Calculated properties

Crystal & Symmetry & Case & Method & Remark & Result & experimental value \\
\hline
AlN & - & +1% biaxial strain in the (0001) plane & PET-MAD-S 1.6+D3(BJ) (machine-learned potential) & - & average κL at room temperature 271.2 W/m·K; lattice thermal conductivity κ⊥ (normal to c) at room temperature 271.3 W/m·K; c-axis phonon thermal conductivity κph at room temperature 271.0 W/m·K; mean phonon thermal conductivity κph at room temperature, excluding phonon-isotope scattering 271.5 W/m·K & unstrained AlN (P63mc): thermal conductivity 285 W/(m K) (300 K), thermal conductivity 170 W/(m K) (packaging ceramic) \\
AlB2P2As & I-4m2 & - & PET-OMAD-S (machine-learned potential) & doubtful & average κL at room temperature 109.6 W/m·K; lattice thermal conductivity κ⊥ (normal to c) at room temperature 132.0 W/m·K; mean phonon thermal conductivity κph at room temperature, excluding phonon-isotope scattering 111.6 W/m·K & - \\
rutile MgF2 & - & - & PET-MAD-S 1.6 (machine-learned potential) & - & average κL at room temperature 22.34 W/m·K; lattice thermal conductivity κ⊥ (normal to c) at room temperature 18.52 W/m·K; c-axis phonon thermal conductivity κph at room temperature 29.98 W/m·K; mean phonon thermal conductivity κph at room temperature, excluding phonon-isotope scattering 22.70 W/m·K & thermal conductivity 14.7 W/(m K) (polycrystal, hot-pressed), thermal conductivity 21 W/(m K) (single crystal, in the basal plane), thermal conductivity 0.21 W/(cm K) (single crystal, along c, at 273 or 293 K) \\
CuScS2 & P3m1 & - & PET-OMat-S+D3(BJ) (machine-learned potential) & - & average κL at room temperature 5.035 W/m·K; lattice thermal conductivity κ⊥ (normal to c) at room temperature 5.600 W/m·K; c-axis phonon thermal conductivity κph at room temperature 3.906 W/m·K; mean phonon thermal conductivity κph at room temperature, excluding phonon-isotope scattering 5.061 W/m·K & - \\
CdI2 & R-3m & - & PET-MAD-S 1.6+D3(BJ) (machine-learned potential) & - & average κL at room temperature 1.194 W/m·K; lattice thermal conductivity κ⊥ (normal to c) at room temperature 1.512 W/m·K; c-axis phonon thermal conductivity κph at room temperature 0.560 W/m·K; mean phonon thermal conductivity κph at room temperature, excluding phonon-isotope scattering 1.196 W/m·K & - \\
B3N2As & I-4m2 & - & PET-MAD-S 1.6+D3(BJ) (machine-learned potential) & - & average κL at room temperature 58.52 W/m·K; lattice thermal conductivity κ⊥ (normal to c) at room temperature 72.03 W/m·K; mean phonon thermal conductivity κph at room temperature, excluding phonon-isotope scattering 60.71 W/m·K & - \\
ordered BeSe0.5S0.5 & P-4m2 & 1 + 1 superlattice & PBEsol & - & average κL at room temperature 85.58 W/m·K; lattice thermal conductivity κ⊥ (normal to c) at room temperature 94.99 W/m·K; c-axis phonon thermal conductivity κph at room temperature 66.75 W/m·K; mean phonon thermal conductivity κph at room temperature, excluding phonon-isotope scattering 117.7 W/m·K & - \\
AlInPAs & P3m1 & +2.4% biaxial strain in the (0001) plane & PET-MAD-S 1.6 (machine-learned potential) & - & average κL at room temperature 32.42 W/m·K; lattice thermal conductivity κ⊥ (normal to c) at room temperature 35.36 W/m·K; c-axis phonon thermal conductivity κph at room temperature 26.53 W/m·K; mean phonon thermal conductivity κph at room temperature, excluding phonon-isotope scattering 32.49 W/m·K & - \\
zinc-blende BeS & F-43m & at 12 GPa & PBEsol & - & average κL at room temperature 321.7 W/m·K; mean phonon thermal conductivity κph at room temperature, excluding phonon-isotope scattering 387.2 W/m·K & - \\
Na3As-type Li3P & - & -2% biaxial strain in the (0001) plane & PBEsol & doubtful & average κL at room temperature 4.179 W/m·K; lattice thermal conductivity κ⊥ (normal to c) at room temperature 4.299 W/m·K; c-axis phonon thermal conductivity κph at room temperature 3.938 W/m·K; mean phonon thermal conductivity κph at room temperature, excluding phonon-isotope scattering 4.199 W/m·K & - \\
BeZn2S2Se & P3m1 & +1.5% biaxial strain in the (0001) plane & PET-OMat-S (machine-learned potential) & - & average κL at room temperature 5.528 W/m·K; lattice thermal conductivity κ⊥ (normal to c) at room temperature 5.707 W/m·K; c-axis phonon thermal conductivity κph at room temperature 5.172 W/m·K; mean phonon thermal conductivity κph at room temperature, excluding phonon-isotope scattering 5.691 W/m·K & - \\
SnKSb & P6_3mc & - & PBEsol & - & average κL at room temperature 1.889 W/m·K; lattice thermal conductivity κ⊥ (normal to c) at room temperature 2.228 W/m·K; c-axis phonon thermal conductivity κph at room temperature 1.211 W/m·K; mean phonon thermal conductivity κph at room temperature, excluding phonon-isotope scattering 1.909 W/m·K & - \\